First-principles data

According to r²SCAN+U+rVV10, NiTeF2 (R-3m) (remark: has imaginary modes; may be too low, without LO-TO splitting) has a highest phonon frequency ω_max of 456 cm⁻¹.